First-principles data

Task: estimate the HSE12s result for aluminum-site tin in Ag₄Zn₂Al intermetallic (space group Cmmm) (substituted fraction x = 1/4).
Answer: average DOS within approximately ±0.4 eV of the Fermi level 0.246 states/eV per atom

Task: estimate the DFT-PBEsol result for titanium-site zirconium (site 2 of 4) in C₃N₄Ti₇ (space group R3̄m) (14.3% Zr-doped).
Answer: average DOS within approximately ±0.4 eV of the Fermi level 0.317 states/eV per atom